Simulation summary

atomic F adsorbed on α-cristobalite SiO2(101) with 2.4 OSiMe3 and 2.4 OH per nm², coverage of 0.61 × 10¹⁴ cm⁻² by rev-vdW-DF2//r²SCAN+rVV10 (remark: not checked against measurements; distant slab atoms move, so it may depend on the cell's size; one of several forms of this termination; at best metastable, as a reacted form is lower in r2SCAN+rVV10) → energy of adsorption, negative when adsorption is favorable -1.64 eV, binding energy relative to ½ F2 (negative = more stable than ½ F2) -0.46 eV
wurtzite AlN with Zn on 16.7% of the cation sites and Ti on 16.7% of the cation sites, stress-free, one quasi-random Al32Zn8Ti8N48 cell by GGA-PBEsol (remark: the same calculation in r2SCAN+rVV10 missed its lab check) → square of the thickness-mode electromechanical coupling factor kt 8.2 %
gas-phase dissociation Si(NMe2)(OH) → Si(OH) + NMe2 by ωB97M-V//ωB97X-D3(BJ) (remark: not checked against measurements) → bond dissociation energy at 0 K 4.04 eV
POF3(ads) → PF3(ads) + O(ads) on Ir(111) with a preadsorbed PF3 density of 2.9 nm⁻², surface cell area 1.03 nm² by rev-vdW-DF2 (remark: this method missed its lab check on clean surfaces' barriers) → forward activation barrier from the adsorbed reactant 0.05 eV, reverse activation barrier from the separately adsorbed products 0.73 eV, ΔΔE_TS (covered − clean, each vs. gas phase) -0.07 eV